Simulation summary

- Hf<sub>2</sub>ZrNi<sub>2</sub>Pd<sub>2</sub>Sb<sub>4</sub> (space group Pm, No. 6): r2SCAN stiffness coefficient c<sub>46</sub> -2.7 GPa